Simulation summary

Q: What does r2SCAN give for Hf3NbO8 (space group No. 115) (-2.25% biaxial (001) strain at constant perpendicular cell length)?
A: The mean in-plane stress, positive in tension is -16.50 GPa.

Q: What does PBEsol give for ordered Sn3Te0.5Se0.5 (space group No. 25) (+1.6% isotropic strain within the (010) plane)?
A: The mean in-plane stress, positive in tension is 1.895 GPa.

Task: estimate the r2SCAN result for AlCo2Ta2 (space group No. 127) (+3% biaxial (001) strain at constant perpendicular cell length).
Answer: mean in-plane stress, positive in tension 12.09 GPa

Q: What does r²SCAN+SOC give for InPt2Y2 (space group No. 127) (+1.5% isotropic strain within the (001) plane)?
A: The mean in-plane stress, positive in tension is 2.324 GPa.

Q: What does PBEsol give for AsPbPd5 (space group No. 123) (-1.6% isotropic strain within the (001) plane)?
A: The mean in-plane stress, positive in tension is -3.700 GPa.

Q: What does r2SCAN give for CF-type Al2CaO4 (+3% isotropic strain within the (001) plane)?
A: The mean in-plane stress, positive in tension is 10.79 GPa.

Task: estimate the PBEsol result for GeHgSe (space group No. 31) (+3.6% biaxial (001) strain at constant perpendicular cell length).
Answer: mean in-plane stress, positive in tension 1.814 GPa

Task: estimate the rMS-RPBEl result for ordered GaTe0.5Se0.5 (space group No. 46) (-1.5% isotropic strain within the (001) plane).
Answer: mean in-plane stress, positive in tension -0.810 GPa